tetragonal LiAgAl$_{2}$Se$_{4}$ (I$\bar{4}$, tetragonal) was studied in vdW-DF-cx, where its heat of formation equals -0.85 eV per atom. A freestanding sheet of monoclinic ZrVTe$_{4}$ (P2/m, monoclinic) (layer count 1) was studied in r²SCAN+rVV10 (remark: doubtful: it includes the strain energy of another functional's geometry), where its heat of formation equals -0.63 eV per atom. rhombohedral W$_{7}$Cr$_{6}$ (R$\bar{3}$m, rhombohedral) was studied in r2SCAN meta-GGA, where its heat of formation equals 0.25 eV per atom. monoclinic CuAg$_{3}$Zn$_{2}$Si$_{2}$S$_{8}$ (C2, monoclinic) was studied in r2SCAN meta-GGA, where its heat of formation equals -0.65 eV per atom. Y₃LuAs₂SbBi (Pm, #6) was studied in DFT (PBEsol), where its heat of formation equals -1.27 eV per atom. A freestanding sheet of monoclinic Hf$_{2}$TaS$_{4}$Se$_{2}$ (C2/m, monoclinic) (layer count 1) was studied in SCAN+rVV10 (remark: doubtful: it includes the strain energy of another functional's geometry), where its heat of formation equals -1.39 eV per atom. Within DFT (PBEsol), tetragonal HfTiB$_{4}$ (I$\bar{4}$m2, tetragonal) is found to have a heat of formation of -1.05 eV per atom. Within HSE06 hybrid DFT, G-phase Ti$_{6}$Ni$_{7}$Al$_{16}$ is found to have a heat of formation of -0.62 eV per atom. Within PET-OMat-S (machine-learned potential), rhombohedral Sc$_{4}$Rh$_{2}$NiGa (R$\bar{3}$m, rhombohedral) is found to have a heat of formation of -0.74 eV per atom. orthorhombic KInSe (Cmcm, orthorhombic) was studied in WC (remark: doubtful: it includes the strain energy of another functional's geometry), where its heat of formation equals -0.79 eV per atom. Within BEEF-vdW, cubic Mn$_{4}$Rh$_{3}$AuSb$_{4}$ (P$\bar{4}$3m, cubic) is found to have a heat of formation of -0.21 eV per atom. monoclinic TaW$_{2}$MoSe$_{8}$ (Cm, monoclinic) was studied in HSE06+D3(BJ) (remark: doubtful: it includes the strain energy of another functional's geometry), where its heat of formation equals -0.71 eV per atom. Within vdW-DF-cx, TiNbSi (Ima2) (remark: doubtful: it includes the strain energy of another functional's geometry) is found to have a heat of formation of -0.68 eV per atom. A freestanding sheet of orthorhombic In$_{2}$SeS (Imm2, orthorhombic) (layer count 1) was studied in HSE06+D3(BJ) (remark: doubtful: it includes the strain energy of another functional's geometry), where its heat of formation equals -0.56 eV per atom. Within BLYP, tetragonal W$_{3}$MoCr$_{2}$ (P4/mmm, tetragonal) (remark: doubtful: it includes the strain energy of another functional's geometry) is found to have a heat of formation of 0.07 eV per atom. rhombohedral Sc$_{2}$GaAl$_{2}$N$_{5}$ (R$\bar{3}$m, rhombohedral) was studied in optB88-vdW (remark: doubtful: it includes the strain energy of another functional's geometry), where its heat of formation equals -1.40 eV per atom.